Q: What does r2SCAN give for a nanosheet of HfSSe (remark: doubtful)?
A: The ionization energy is 6.17 eV.

Q: What does r2SCAN give for a rutile hafnium oxide(110) slab (t_film = 13.5 Å)?
A: The electron affinity is 3.42 eV.
In experiments on HfO2 (phase not stated), the electron affinity is 2.5 eV.

Task: estimate the HSE06@PBE result for a sheet of 3R-WS2 (R3m) (3 layers) (remark: doubtful).
Answer: electron affinity 3.57 eV

Task: estimate the revPBE result for a hexagonal cesium cadmium bromide(10-10) slab (t_film = 20.5 Å).
Answer: ionization energy 5.66 eV